Computed values

When Al3InN4 (space group I4/mmm) (-1.2% uniaxial strain along [001]) is calculated with DFT (LDA) (remark: doubtful), the hole eff. mass (directional harmonic avg.) is 0.468 m0.
When In2Al3Sb5 (space group #160) is calculated with PW91, the hole eff. mass (directional harmonic avg.) is 0.071 m0.
We ran DFT (r2SCAN) on Ge3Si (space group #160) (-3% biaxial strain in the (10-10) plane) and found that its hole eff. mass (directional harmonic avg.) is 0.123 m0, its E(ε) − E(0) is 23.70 meV per atom and its average in-plane stress (σxx + σyy)/2 (tensile > 0) is -5.979 GPa.
When SnSiGeO6 (space group #1) (+2.4% biaxial strain in the (010) plane) is calculated with DFT (LDA) (remark: doubtful), the hole eff. mass (directional harmonic avg.) is 4.284 m0.
When orthorhombic silicon(IV) selenide is calculated with DFT (LDA), the hole eff. mass (directional harmonic avg.) is 1.334 m0.
When potassium tetrafluorogallate (space group #119) is calculated with DFT (LDA), the hole eff. mass (directional harmonic avg.) is 3.373 m0, the G_VRH is 13.26 GPa, the Hill-averaged Young's modulus is 35.59 GPa, the C11 is 53.36 GPa and the C12 is 43.43 GPa.
When TiO2(B) (space group C2/m) is calculated with GFN1-xTB (tight binding) (remark: doubtful), the hole eff. mass (directional harmonic avg.) is 3.055 m0. When TiO2 (anatase, I41/amd) is measured, the hole mass is 0.8 m_e (298 K).
We ran PBE+D3(BJ) on NaLiBa2Sb2 (space group P-62m) and found that its hole eff. mass (directional harmonic avg.) is 0.215 m0.